When vacant O site in amorphous InGaZnO4 (270 K/ps quench) (sample #3, 168 atoms) is calculated with HISS + transition-state theory with r2SCAN prefactors (remark: a learned potential made the glass; not checked against measurements; corrected for the glass's own relaxation), the activation energy of the defect's diffusivity at charge +2, 100 to 400 °C is 1.41 eV and the log D_0 (base 10, D_0 in cm²/s) from the Arrhenius relation D = D_0 exp(-E_a/kT), q = +2, 100 to 400 °C is -0.8.